Calculated properties

With r²SCAN+D3(BJ), we obtain for Zr substituting for Ta in TaNbMo2C2 (P3m1) (1 in 4) a DOS within ~0.4 eV of EF of 0.369 states/eV per atom. Calculations on SrRh2SiAs (I4mm) with r²SCAN yield a DOS within ~0.4 eV of EF of 0.510 states/eV per atom.